Calculated properties

monoclinic Zn2Hg2S2TeSe [Pm]
functional: PBE
energy of mixing from ZnHgSSe and ZnHgSTe in the P3m1 structure: 1.837 meV/atom